Simulation summary

Calculations on Th3N4 (thorium nitride) [I-43d, no. 220] with r²SCAN yield a theoretical minimum direct band gap of 2.18 eV.
With HSE, we obtain for K2(NO2)(NO3) [Pmn21] a theoretical minimum direct band gap of 4.41 eV.